Simulation summary

Calculations on InSc2N3 in P-3m1 with MACE-MPA-0+D3(BJ) (machine-learned potential) yield an average volume per atom of 11.7 Å^3/atom. Calculations on Mn5Pt2Pd3 in P2/m (biaxially strained by +3.6% in the (010) plane) with SevenNet-0 (machine-learned potential) yield an average volume per atom of 15.6 Å^3/atom.